{"formula": "4H-SiC", "sg": "P63mc", "case": "Sc on Si's site next to Si on C's site, 4H polytype, charge 0, spin 1/2, on the quasi-cubic site of C and the quasi-cubic site of Si, about C3v symmetry, nucleus: C with 4 Si at 1.87 to 1.90 Å, 3.22 Å from the atom with the most spin, mean of 3 alike", "xc": "HSE06", "principal ¹³C hyperfine value (smallest in size) [MHz]": 8.96, "principal ¹³C hyperfine value (middle in size) [MHz]": 9.32, "principal ¹³C hyperfine value (largest in size) [MHz]": 19.4, "core-polarization part of the isotropic ¹³C hyperfine coupling [MHz]": -3.45}